Calculated properties

Within DFT-r2SCAN, the (010) surface of Pt3Ni4 (Immm) (8.9 Å film) is found to have a specific surface energy of 2.28 J/m^2. Cu_Ir in calcium iridium silicide (Ca3Ir4Si4) (I-42m) (1 in every 12 substituted) was studied in optB88-vdW, where its DOS near E_F (about ±0.4 eV) equals 0.332 states/eV per atom.